1. hydroxylated wurtzite ZnO(0001), with 5.6 bridging OH per nm², Cl atom (bonded to 2 F, and to O of the surface) of intact adsorbed ClF3, coverage 0.92 per nm²: r2SCAN+rVV10 (remark: the slab has an unscreened polarization field; partly dissociated, with a bond stretched by over 18%; at best metastable, as a reacted form is lower; a bond of the surface opens) minimum bond distance r$_{min}$(Cl–F) 1.70 Å, d$_{max}$(Cl–F) 1.88 Å, distance from adsorbate Cl to the bonded surface O atom 1.79 Å, vertical distance above the highest heavy atom of the adsorbate-free surface 1.5 Å